Calculated properties

Sr5Cu4 [P63/mcm] / r2SCAN / colour CIELAB (L*) 80 / colour CIELAB (a*) 7 / colour CIELAB (b*) 15 / colour CIELAB (C*) 17
lithium titanium pyrophosphate (LiTiP2O7) [P21] / r2SCAN+U / bulk over shear modulus 1.54 / longitudinal sound speed 6.69 km/s / transverse sound speed 3.94 km/s / mean sound speed 4.37 km/s / Debye temperature 565 K / minimum lattice thermal conductivity 1.5 W/(m K)
CuSbOS [Pbcm] / r2SCAN / electron density of states mass 0.82 m_e / effective density of conduction states at 300 K 1.8e+19 per cm³ / distance to the next conduction band 0.23 eV / hole mass 2.7 m_e / hole density of states mass 4.0 m_e / effective density of valence states at 300 K 2e+20 per cm³
SrScNpO6 [P-31c] / r2SCAN / electron density of states mass 25 m_e / effective density of conduction states at 300 K 3.2e+21 per cm³ / distance to the next conduction band 0.00 eV / hole mass 4.1 m_e / hole density of states mass 5.1 m_e / effective density of valence states at 300 K 2.9e+20 per cm³
CaAlTaO5 [P21/c] / r2SCAN / field gradient Vzz (Ca) 5.74 ×10²¹ V/m² / field gradient's asymmetry (Ca) 0.34 / quadrupole coupling size (Ca) 5.67 MHz / highest NQR line (Ca) 1.20 MHz / field gradient Vzz (Al) 0.88 ×10²¹ V/m² / field gradient's asymmetry (Al) 0.79
AgAsO2 [C2] / r2SCAN / hole mass (at 5° from a) 1.1 m_e / hole mass (along b) 1.7 m_e / hole mass (at 5° from the normal to the ab plane) 7.3 m_e
Sc3NiRh2Ga3 [P-62m] / r2SCAN / interband ε2 (3 eV) 14 / interband ε2 (5 eV) 8.3
Mg5Al9 [R-3m] / r2SCAN / interband ε2 (3 eV) 7.5 / interband ε2 (5 eV) 1.7
HfTiMnIr [F-43m], 193Ir Mössbauer spectroscopy / r2SCAN / isomer shift against Ir metal (Ir) 1.89 mm/s / quadrupole splitting (Ir) 0.00 mm/s
Sc3IrZn2 [Cmmm] / r2SCAN / nearest neighbours (Sc–Ir) 2.76 Å / nearest neighbours (Sc–Zn) 2.85 Å
SrCaMg2Sn2 [P-3m1] / r2SCAN (remark: metallic, and in good metals electrons carry most of the heat) / bulk over shear modulus 1.29 / longitudinal sound speed 4.40 km/s / transverse sound speed 2.72 km/s / mean sound speed 3.00 km/s / Debye temperature 293 K / minimum lattice thermal conductivity 0.59 W/(m K)
InCr4S8 [F-43m] / r2SCAN / net moment 0.8 μB per atom
(H3O)C2O2Cl3·5H2O [P-1] / r2SCAN+rVV10 / nearest neighbours (H–O) 0.98 Å / nearest neighbours (C–O) 1.24 Å / nearest neighbours (C–C) 1.57 Å / nearest neighbours (C–Cl) 1.77 Å
Hf2MnPt [P4/mmm] / r2SCAN / interband ε2 (0.5 eV) 68 / interband ε2 (0.75 eV) 44 / interband ε2 (1 eV) 32 / interband ε2 (1.25 eV) 24 / interband ε2 (1.5 eV) 16 / interband ε2 (2 eV) 14
SrMn4Sb12 [Im-3] / r2SCAN / nearest neighbours (Mn–Sb) 2.74 Å / nearest neighbours (Sr–Sb) 3.61 Å
CaTi2O4 [Cmcm] / HSE06 / sizes of the largest moments within atomic spheres (Ti) 0.64 μB
Sr2InSn [P4/mmm] / r2SCAN / quadrupole coupling size (In) 95.7 MHz / highest NQR line (In) 16.0 MHz / field gradient Vzz (Sn) 3.21 ×10²¹ V/m² / field gradient's asymmetry (Sn) 0.00
Zr6SbN [R-3], 121Sb Mössbauer spectrum / r2SCAN / isomer shift against InSb (Sb) 2.46 mm/s / quadrupole coupling (Sb) -2.90 mm/s / field gradient Vzz (Sb) 6.62 ×10²¹ V/m² / field gradient's asymmetry (Sb) 0.00
Sr2Pt3AgSi4 [P-4m2] / r2SCAN / reflectance (450 nm) 46 % / reflectance (550 nm) 59 % / reflectance (633 nm) 64 % / reflectance (650 nm) 64 %
La6RhGe2S14 [P1] / r2SCAN / band centre from the valence band top (filled shells, Ge 4s) -10.96 eV / electrons per atom (filled shells, Ge 4p) 2.1 / electrons per atom (filled shells, S 3p) 4.6 / band centre from the valence band top (filled shells, S 3p) -3.18 eV
Ta4CoGe [P4/mcc] / r2SCAN / electrons per atom (filled shells, Ta 5d) 4.0 / band centre from the Fermi level (filled shells, Ta 5d) -2.29 eV / electrons per atom (filled shells, Co 3d) 7.8 / band centre from the Fermi level (filled shells, Co 3d) -2.37 eV / electrons per atom (filled shells, Ge 4s) 1.2 / band centre from the Fermi level (filled shells, Ge 4s) -9.88 eV
Fe2Pd3 [Cmcm] / r2SCAN + SOC / magnetic anisotropy constant 0.73 MJ/m³ / magnetic anisotropy energy 0.16 meV per magnetic atom / magnetic anisotropy field 1.5 T / magnetic hardness parameter 0.78 / bound on the energy product 302 kJ/m³ / spin magnetisation 1.23 T
TaRu5 [Cmmm] / r2SCAN / colour CIELAB (L*) 85 / colour CIELAB (a*) 1 / colour CIELAB (b*) -1 / colour CIELAB (C*) 2
Ti3Al7 [C2/m] / r2SCAN / bulk modulus 117 GPa
YNiAuIn [F-43m] / r2SCAN / electrons per atom (filled shells, Y 4d) 2.3 / band centre from the Fermi level (filled shells, Y 4d) -2.78 eV / electrons per atom (filled shells, Ni 3d) 9.0 / band centre from the Fermi level (filled shells, Ni 3d) -1.30 eV / electrons per atom (filled shells, Au 5d) 9.5 / band centre from the Fermi level (filled shells, Au 5d) -5.24 eV
Sr2NiIrZn6 [R-3m] / r2SCAN / absorption of a small sphere in water (400 to 700 nm) 18 μm²/μm³ / absorption of a small sphere in water (700 to 1350 nm) 8.3 μm²/μm³
HfRuIrZn [F-43m] / r2SCAN / states at Fermi level with spin-orbit coupling 0.71 per eV per atom / cohesive energy with spin-orbit coupling 5.61 eV/atom
cubic Sr2Si [Fm-3m] / HSE06 / computed band gap 0.8 eV
Cd2Sn2SbP3 [C2] / r2SCAN+rVV10 / elastic constant (C46) 0.0 GPa
K6Br2Cl3F [C2/m] / r2SCAN+rVV10 / electron mass (at 21° from the normal to the ab plane) 0.45 m_e / electron mass (along b) 0.47 m_e / electron mass (along [10−1]) 0.47 m_e
Ti3FeN [Cmcm] / r2SCAN / mean Bader basin volume (Ti) 10.5 Å³ / mean Bader basin volume (Fe) 20.4 Å³ / mean Bader basin volume (N) 11.3 Å³
K3Na3SnI8 [R-3m] / r2SCAN+rVV10 / band centre from the valence band top (filled shells, I 5p) -1.67 eV